Computed values

| Crystal | Space group | Case | Theory | Remark | Result |
|---|---|---|---|---|---|
| gas-phase dissociation c-C5HF7⁺ → C5HF6 (SMILES F[C]1C(F)=CC(F)(F)C1(F)F) + F⁺ | - | parent molecule: 1,3,3,4,4,5,5-heptafluorocyclopentene | ωB97M-V//ωB97X-D3(BJ) | not checked against measurements | dissociation energy at 0 K 10.78 eV |
| a-InGaZnO4 (cooling rate 3 K/ps) | - | O atom (bonded to 3 Ga; 3.09 Å from the defect) at an O vacancy holding one H (charge -1; as H on metal; the missing O was bonded to 2 In, 1 Ga and 1 Zn; nearest metals In at 1.3 Å, In at 2.1 Å, Ga at 2.3 Å, Zn at 2.7 Å and Ga at 3.4 Å) | HSE06 on r²SCAN geometries | such values missed their lab check; a learned potential made the glass; metals trap two of the electrons, and in HSE06 such forms are almost never as stable as charge +1 | quadrupole coupling C_Q of ¹⁷O 3.74 MHz |
| H2O(a) → OH(a) + H(a) on the Ir(111) surface with a preadsorbed oxygen density of 5.8 atoms/nm² | - | lateral cell area: 1.03 nm² | harmonic transition-state theory on rev-vdW-DF2 | this method missed its lab check on clean surfaces' barriers; any barrier to entering the layer is left out | log10 of the reaction probability per collision from the gas (300 °C, if the layer doesn't block it) -5.0 |
| AlN | P63mc, no. 186 | Bi_N at the (0001) I1 stacking fault, q = 0 | r2SCAN meta-GGA | not checked against measurements | segregation energy (on the site nearest the fault plane, negative if bound) -0.334 eV; change in the fault energy per 1% of sites (estimated for a dilute random solution) 1.0 mJ/m² |
| inward diffusion of N at the Al/Ir-terminated IrAl(110) surface | - | 2.0 N atoms/nm², from its most stable site on the surface to that up to 2.15 Å deep | rev-vdW-DF2 + harmonic transition-state theory | not checked against measurements | log10 of the rate constant in s⁻¹ (200 °C) -9.3; log10 of the rate constant in s⁻¹ (300 °C) -5.4; log10 of the rate constant in s⁻¹ (400 °C) -2.7 |
| Ga-Zn-O in the amorphous phase (Ga:Zn at. ratio 1:2) | - | Zn atom (bonded to 4 O; 2.93 Å from the defect) at an O vacancy (charge 0; the missing O was bonded to 2 Ga and 1 Zn; nearest metals Ga at 1.6 Å, Ga at 1.6 Å, Zn at 2.9 Å, Zn at 3.4 Å and Zn at 3.4 Å) | LAK on r²SCAN geometries | such values missed their lab check; a learned potential made the glass; includes a lasting rearrangement of the glass | quadrupole coupling C_Q of ⁶⁷Zn 10.7 MHz |
| amorphous Si36O75H6 cell representing SiO2 with one OH per six silicon atoms | - | reaction Si-OH + HF → Si-F + H2O of one molecule with one Si-OH bond, one site selected for low TS energy, d(Si–O) = 1.62 Å, ∠Si–O–H = 118°, attacked Si with 4 O neighbors, leaving O with 1 H and 1 Si | r²SCAN+rVV10 | not checked against measurements; the glass is a bond-switching model | energy of the molecule beside the bond before it reacts (relative to the free gas and the empty glass) -0.62 eV |
| wurtzite Ga0.75Sc0.25N with 33.3% Al on the cation sublattice | - | zero external stress, single Ga20Al16Sc12N48 SQS cell, concerted ferroelectric switching via layered hexagonal geometry | DFT (PBEsol) | the same calculation in r2SCAN+rVV10 missed its lab check; real films switch at far lower fields | intrinsic coercive field from the path's steepest slope (forward) 20.4 MV/cm; intrinsic coercive field from the path's steepest slope (backward) 20.1 MV/cm |
| dried amorphous SiO2, with strained, exposed Si and 1.4 free OH per nm² | - | reaction PH2(tBu) → C4H10P* + H* (by P-H scission, with the H going to the surface's O, opening one of the surface's Si-O bonds; PH2(tBu) = (tert-butyl)phosphine), 1.45 nm² cell | HSE06-D3(BJ)//r²SCAN+rVV10 | not checked against measurements; one patch of a glass that a learned potential made; the slab has a lower form | reaction energy (from the separated reactants to the adsorbed products) -1.55 eV |
| the gas-phase ion-pair formation e⁻ + Ti(NEt2) → Ti⁻ + NEt2⁺ (rearranged) + e⁻ | - | - | r²SCAN-D4//ωB97X-D3(BJ) | not checked against measurements; a ground state's spin is unsure | thermochemical threshold energy at 0 K 7.91 eV |
| Al2O3/Al0.25Ga0.75N(0001) | - | N atom (bonded to 3 Al at 1.91 to 1.95 Å and 1 Ga at 1.97 Å; 3.5 Å into the Al0.25Ga0.75N from the interface at the N face (000-1) of Al0.25Ga0.75N) in a stack | HSE06 hybrid DFT | one small model of the interface; the glass has partly ordered | intrinsic-atomic-orbital (IAO) charge of N (ground state) -1.01 e |
| monoclinic HfO2, space group P21/c, with Zr substituted on 25% of the cation sublattice | - | stress-free, Hf24Zr8O64 SQS supercell, one configuration | r²SCAN+rVV10 | - | monoclinic angle 99.2 degrees; volume per cation site 34.44 Å³ |